Q: What does DFT (r2SCAN) give for TaRuB [Pmma, No. 51]?
A: The free-carrier plasma frequency is 3.60 eV, the root-mean-square Fermi velocity is 3.33 ×10⁵ m/s, the ρ$_{0}$ × λ is 13.9 ×10⁻¹⁶ Ω m², the lowest plasma frequency ω$_{p}$ is 1.52 eV, the plasma frequency along the direction where it is highest is 5.42 eV and the ρ × λ (best axis) is 6.42 ×10⁻¹⁶ Ω m².

Q: What does DFT (r2SCAN) give for ScCuIn [P$\bar{6}$2m, No. 189]?
A: The free-carrier plasma frequency is 3.20 eV, the root-mean-square Fermi velocity is 4.69 ×10⁵ m/s, the ρ$_{0}$ × λ is 24.3 ×10⁻¹⁶ Ω m², the lowest plasma frequency ω$_{p}$ is 1.45 eV, the plasma frequency along the direction where it is highest is 5.15 eV and the ρ × λ (best axis) is 10.1 ×10⁻¹⁶ Ω m².

Q: What does DFT (r2SCAN) give for NbRh$_{2}$ [Cmmm, No. 65]?
A: The free-carrier plasma frequency is 4.09 eV, the root-mean-square Fermi velocity is 4.14 ×10⁵ m/s, the ρ$_{0}$ × λ is 13.7 ×10⁻¹⁶ Ω m², the lowest plasma frequency ω$_{p}$ is 3.56 eV, the plasma frequency along the direction where it is highest is 4.75 eV and the ρ × λ (best axis) is 9.76 ×10⁻¹⁶ Ω m².

Task: estimate the r2SCAN+rVV10 result for SnSiP [Cmcm].
Answer: free-carrier plasma frequency 4.45 eV, root-mean-square Fermi velocity 10.4 ×10⁵ m/s, ρ$_{0}$ × λ 27.4 ×10⁻¹⁶ Ω m², lowest plasma frequency ω$_{p}$ 1.38 eV, plasma frequency along the direction where it is highest 6.52 eV and ρ × λ (best axis) 13.6 ×10⁻¹⁶ Ω m²

Task: estimate the DFT (r2SCAN) result for La$_{2}$Pd$_{3}$ZnSn$_{4}$ [P$\bar{4}$m2, No. 115].
Answer: free-carrier plasma frequency 4.50 eV, root-mean-square Fermi velocity 6.57 ×10⁵ m/s, ρ$_{0}$ × λ 16.9 ×10⁻¹⁶ Ω m², lowest plasma frequency ω$_{p}$ 3.35 eV, plasma frequency along the direction where it is highest 4.98 eV and ρ × λ (best axis) 13.8 ×10⁻¹⁶ Ω m²

Task: estimate the DFT (r2SCAN) result for LaMg$_{2}$Au$_{4}$In [R$\bar{3}$m, No. 166].
Answer: free-carrier plasma frequency 4.48 eV, root-mean-square Fermi velocity 6.11 ×10⁵ m/s, ρ$_{0}$ × λ 16.5 ×10⁻¹⁶ Ω m², lowest plasma frequency ω$_{p}$ 3.54 eV, plasma frequency along the direction where it is highest 4.89 eV and ρ × λ (best axis) 14.2 ×10⁻¹⁶ Ω m²

Task: estimate the DFT (r2SCAN) result for ZrTi$_{2}$TaN$_{4}$ [P2/m, No. 10].
Answer: free-carrier plasma frequency 7.74 eV, root-mean-square Fermi velocity 7.70 ×10⁵ m/s, ρ$_{0}$ × λ 6.52 ×10⁻¹⁶ Ω m², lowest plasma frequency ω$_{p}$ 7.67 eV, plasma frequency along the direction where it is highest 7.80 eV and ρ × λ (best axis) 6.40 ×10⁻¹⁶ Ω m²

Q: What does DFT (r2SCAN) give for Fe$_{15}$Pd [Pm$\bar{3}$m, No. 221]?
A: The free-carrier plasma frequency is 5.65 eV, the root-mean-square Fermi velocity is 4.75 ×10⁵ m/s, the ρ$_{0}$ × λ is 9.86 ×10⁻¹⁶ Ω m² and the current spin polarisation P is 52 %.

Task: estimate the r2SCAN+rVV10 result for Y$_{3}$In$_{2}$Te$_{6}$ [C2/m, No. 12].
Answer: free-carrier plasma frequency 1.88 eV, root-mean-square Fermi velocity 3.56 ×10⁵ m/s, ρ$_{0}$ × λ 53.1 ×10⁻¹⁶ Ω m², lowest plasma frequency ω$_{p}$ 1.61 eV, plasma frequency along the direction where it is highest 2.10 eV and ρ × λ (best axis) 40.6 ×10⁻¹⁶ Ω m²

Task: estimate the DFT (r2SCAN) result for Hf2Ru3Ga2 [C2/m].
Answer: free-carrier plasma frequency 3.21 eV, root-mean-square Fermi velocity 3.45 ×10⁵ m/s, ρ$_{0}$ × λ 17.9 ×10⁻¹⁶ Ω m², lowest plasma frequency ω$_{p}$ 2.93 eV, plasma frequency along the direction where it is highest 3.69 eV and ρ × λ (best axis) 13.9 ×10⁻¹⁶ Ω m²

Q: What does DFT (r2SCAN) give for CaNi5In7 [Imm2]?
A: The free-carrier plasma frequency is 3.31 eV, the root-mean-square Fermi velocity is 3.54 ×10⁵ m/s, the ρ$_{0}$ × λ is 17.9 ×10⁻¹⁶ Ω m², the lowest plasma frequency ω$_{p}$ is 2.95 eV, the plasma frequency along the direction where it is highest is 3.66 eV and the ρ × λ (best axis) is 16.4 ×10⁻¹⁶ Ω m².

Q: What does DFT (r2SCAN) give for ZrCrP [Pnma, No. 62]?
A: The free-carrier plasma frequency is 1.47 eV, the root-mean-square Fermi velocity is 2.21 ×10⁵ m/s, the ρ$_{0}$ × λ is 54.4 ×10⁻¹⁶ Ω m², the lowest plasma frequency ω$_{p}$ is 1.33 eV, the plasma frequency along the direction where it is highest is 1.61 eV and the ρ × λ (best axis) is 47.1 ×10⁻¹⁶ Ω m².

Task: estimate the DFT (r2SCAN) result for Sr$_{2}$ZnIn$_{3}$ [Pmm2, No. 25].
Answer: free-carrier plasma frequency 4.57 eV, root-mean-square Fermi velocity 7.79 ×10⁵ m/s, ρ$_{0}$ × λ 19.5 ×10⁻¹⁶ Ω m², lowest plasma frequency ω$_{p}$ 2.96 eV, plasma frequency along the direction where it is highest 6.68 eV and ρ × λ (best axis) 9.68 ×10⁻¹⁶ Ω m²

Task: estimate the DFT (r2SCAN) result for Sc$_{2}$MgGa$_{9}$ [P4/mmm, No. 123].
Answer: free-carrier plasma frequency 6.45 eV, root-mean-square Fermi velocity 8.31 ×10⁵ m/s, ρ$_{0}$ × λ 10.6 ×10⁻¹⁶ Ω m², lowest plasma frequency ω$_{p}$ 6.41 eV, plasma frequency along the direction where it is highest 6.47 eV and ρ × λ (best axis) 10.5 ×10⁻¹⁶ Ω m²

Task: estimate the DFT (r2SCAN) result for La$_{2}$Pd$_{12}$P$_{7}$ [P$\bar{3}$, No. 147].
Answer: free-carrier plasma frequency 2.77 eV, root-mean-square Fermi velocity 3.20 ×10⁵ m/s, ρ$_{0}$ × λ 22.4 ×10⁻¹⁶ Ω m², lowest plasma frequency ω$_{p}$ 2.22 eV, plasma frequency along the direction where it is highest 3.63 eV and ρ × λ (best axis) 13.4 ×10⁻¹⁶ Ω m²

Q: What does DFT (r2SCAN) give for CaScFe$_{2}$Si$_{2}$C [Cm, No. 8]?
A: The free-carrier plasma frequency is 2.34 eV, the root-mean-square Fermi velocity is 2.95 ×10⁵ m/s, the ρ$_{0}$ × λ is 30.3 ×10⁻¹⁶ Ω m², the lowest plasma frequency ω$_{p}$ is 1.36 eV, the plasma frequency along the direction where it is highest is 3.05 eV and the ρ × λ (best axis) is 18.7 ×10⁻¹⁶ Ω m².

Task: estimate the DFT (r2SCAN) result for Ni$_{3}$Ga$_{7}$ [Im$\bar{3}$m, No. 229].
Answer: free-carrier plasma frequency 4.90 eV, root-mean-square Fermi velocity 8.18 ×10⁵ m/s and ρ$_{0}$ × λ 17.3 ×10⁻¹⁶ Ω m²

Q: What does DFT (r2SCAN) give for Sr$_{2}$MgCu$_{3}$Sn$_{4}$ [P$\bar{4}$m2, No. 115]?
A: The free-carrier plasma frequency is 4.69 eV, the root-mean-square Fermi velocity is 7.35 ×10⁵ m/s, the ρ$_{0}$ × λ is 17.1 ×10⁻¹⁶ Ω m², the lowest plasma frequency ω$_{p}$ is 3.50 eV, the plasma frequency along the direction where it is highest is 5.18 eV and the ρ × λ (best axis) is 14.0 ×10⁻¹⁶ Ω m².

Q: What does DFT (r2SCAN) give for Ba$_{2}$Zn$_{2}$Al [C2/m, No. 12]?
A: The free-carrier plasma frequency is 2.53 eV, the root-mean-square Fermi velocity is 3.04 ×10⁵ m/s, the ρ$_{0}$ × λ is 27.0 ×10⁻¹⁶ Ω m², the lowest plasma frequency ω$_{p}$ is 1.55 eV, the plasma frequency along the direction where it is highest is 3.16 eV and the ρ × λ (best axis) is 16.9 ×10⁻¹⁶ Ω m².

Task: estimate the DFT (r2SCAN) result for YIrGaAl4 [P4/mmm].
Answer: free-carrier plasma frequency 4.64 eV, root-mean-square Fermi velocity 8.20 ×10⁵ m/s, ρ$_{0}$ × λ 19.5 ×10⁻¹⁶ Ω m², lowest plasma frequency ω$_{p}$ 3.26 eV, plasma frequency along the direction where it is highest 5.19 eV and ρ × λ (best axis) 15.6 ×10⁻¹⁶ Ω m²

Q: What does DFT (r2SCAN) give for La$_{2}$ZnSi [Fm$\bar{3}$m, No. 225]?
A: The free-carrier plasma frequency is 3.89 eV, the root-mean-square Fermi velocity is 5.27 ×10⁵ m/s and the ρ$_{0}$ × λ is 19.3 ×10⁻¹⁶ Ω m².

Q: What does DFT (r2SCAN) give for Y$_{5}$ScCu$_{6}$ [Immm, No. 71]?
A: The free-carrier plasma frequency is 4.37 eV, the root-mean-square Fermi velocity is 5.14 ×10⁵ m/s, the ρ$_{0}$ × λ is 13.7 ×10⁻¹⁶ Ω m², the lowest plasma frequency ω$_{p}$ is 4.32 eV, the plasma frequency along the direction where it is highest is 4.44 eV and the ρ × λ (best axis) is 13.5 ×10⁻¹⁶ Ω m².

Q: What does DFT (r2SCAN) give for Mg2GaAs [Cm]?
A: The free-carrier plasma frequency is 2.16 eV, the root-mean-square Fermi velocity is 6.29 ×10⁵ m/s, the ρ$_{0}$ × λ is 70.0 ×10⁻¹⁶ Ω m², the lowest plasma frequency ω$_{p}$ is 1.27 eV, the plasma frequency along the direction where it is highest is 2.80 eV and the ρ × λ (best axis) is 44.3 ×10⁻¹⁶ Ω m².

Q: What does DFT (r2SCAN) give for Ti$_{3}$Mo$_{2}$In [P4/mmm, No. 123]?
A: The free-carrier plasma frequency is 4.63 eV, the root-mean-square Fermi velocity is 4.13 ×10⁵ m/s, the ρ$_{0}$ × λ is 10.0 ×10⁻¹⁶ Ω m², the lowest plasma frequency ω$_{p}$ is 1.98 eV, the plasma frequency along the direction where it is highest is 5.49 eV and the ρ × λ (best axis) is 7.15 ×10⁻¹⁶ Ω m².